reaction 1/2 [RuF5]2(g) + 5/2 HCOOH(g) → Ru(s) + 5/2 CO2(g) + 5 HF(g) by RPBE//rev-vdW-DF2 (remark: this method missed its lab check, putting depositions too far uphill) -> reaction energy from total electronic energies -3.83 eV, Gibbs free energy of reaction at 200 °C and 1 bar partial pressure of each gas -6.85 eV, Gibbs free energy of reaction at 300 °C and 1 bar partial pressure of each gas -7.43 eV, Gibbs free energy of reaction at 400 °C and 1 bar partial pressure of each gas -8.02 eV
reaction MoO2(acac)2(g) + 15/16 (CH3)3CNH2(g) → Mo(s) + 19/8 CH3CCC(CH3)O(g) + 15/16 CH3CN(g) + 29/8 H2O(g), acac: acetylacetonate by RPBE//rev-vdW-DF2 (remark: this method missed its lab check, putting depositions too far uphill) -> reaction energy from total electronic energies 6.62 eV, Gibbs free energy of reaction at 200 °C and 1 bar partial pressure of each gas 1.93 eV, Gibbs free energy of reaction at 300 °C and 1 bar partial pressure of each gas 1.03 eV, Gibbs free energy of reaction at 400 °C and 1 bar partial pressure of each gas 0.13 eV
the reaction Ir(C2H4)2Cp(g) + 9 (CH3)2NNH2(g) → Ir(s) + 9 CH3NCH2(g) + 9 HCN(g) + 31/2 H2(g) by optB88-vdW//rev-vdW-DF2 (remark: this method missed its lab check, putting depositions too far uphill) -> reaction energy from total electronic energies 14.16 eV, Gibbs free energy of reaction at 200 °C and 1 bar partial pressure of each gas -6.47 eV, Gibbs free energy of reaction at 300 °C and 1 bar partial pressure of each gas -9.85 eV, Gibbs free energy of reaction at 400 °C and 1 bar partial pressure of each gas -13.28 eV
reaction Rh(MeCp)(chd)(g) + 24 HCOOH(g) → Rh(s) + 36 CO(g) + 39/2 H2(g) + 12 H2O(g), chd: 1,3-cyclohexadiene by RPBE//rev-vdW-DF2 (remark: this method missed its lab check, putting depositions too far uphill) -> reaction energy from total electronic energies 32.01 eV, Gibbs free energy of reaction at 200 °C and 1 bar partial pressure of each gas -2.85 eV, Gibbs free energy of reaction at 300 °C and 1 bar partial pressure of each gas -8.87 eV, Gibbs free energy of reaction at 400 °C and 1 bar partial pressure of each gas -14.90 eV